| Crystal | Symmetry | Case | Method | net magnetization [μB per atom] |
|---|---|---|---|---|
| AlO3V | C2/m | - | AM05 | 0.4 |
| Mn2As | - | (110) film, about 8 Å thick, with Cu for the outermost Mn | HISS | 1.0 |
| VSn2 | P6222 | (0001) surface, 4.9 Å film | DFT (PBEsol) | 0.9 |
| Fe2Pt | I41/amd | (001) surface, 5.6 Å film | r2SCAN meta-GGA | 2.3 |